BN (F$\bar{4}$3m), Be–vacancy complex (Be$_{B}$–V$_{N}$), q = +1, S = 1/2, approximately C_3v symmetry by r²SCAN on HSE06 geometries => net spin magnetization summed over all B sites 0.69 electrons, net spin magnetization summed over all Be sites 0.11 electrons, net spin magnetization summed over all N sites 0.20 electrons